Al4P3As (No. 160) by GGA-PBE → mean electron mass 0.33 m_e
tungsten mononitride (No. 194), neutral missing W atom (site 2 of 2), 32-site supercell by GGA-PBEsol → density of states within about 0.4 eV of the Fermi level 0.316 states/eV per atom
eta2-AlCu, (100) face, 18.9 Å slab by r²SCAN → density of states within about 0.2 eV of the Fermi level 0.227 states/eV per atom
C54 TiSi2 (Fddd), (001) surface, 10.7 Å film by GGA-PBEsol (remark: doubtful: it includes the strain energy of another functional's geometry) → surface energy 2.22 J/m2
AuCuSn8 (No. 21) by RPBE → volume 26.7 Å³/atom
layered LiMoO2 (R-3m), (11-20) surface, 5.5 Å film by revPBE → ionization energy 2.87 eV
In2GaAlN4 (No. 156) by GGA-PBE → lattice constant a 3.366 Å, lattice constant c 11.07 Å, density 5.845 g/cm³, mean distance to the nearest neighbour 1.993 Å, shortest distance between two atoms 1.878 Å
NiSnSb2 (R3m), In substituting for Ni, 1 in 7 by TPSS → density of states within about 0.4 eV of the Fermi level 0.486 states/eV per atom
AlIn2GaAsP3 (No. 8) by GGA-PBEsol → volume 23.3 Å³/atom
TaSn2S5Se (No. 8), two-dimensional crystal, 1 layer thick by GGA-PBE → density of states within about 0.2 eV of the Fermi level 0.209 states/eV per atom
Cd2TeS (No. 115) by PET-MAD-S 1.6 (machine-learned potential) → volume 30.0 Å³/atom
MoSSe (P-3m1), sheet, 3 layers by r²SCAN+rVV10 (remark: doubtful) → ionization energy 4.80 eV
InGaAl2O6 (R3), neutral Ga vacancy, 40-atom cell by SCAN → net spin moment of the cell 3 μB, largest spin moment on one atom 0.484 μB
TiTa2NbC4 (No. 160) by PET-OMAD-S (machine-learned potential) (remark: without LO-TO splitting) → top optical phonon 696 cm-1
WNbO4 (Cmmm), (010) surface, 7.0 Å film by GGA-PBE → density of states within about 0.2 eV of the Fermi level 0.519 states/eV per atom
SiGeO4 (No. 1) by MACE-MPA-0 (machine-learned potential) → energy of formation -2.35 eV/atom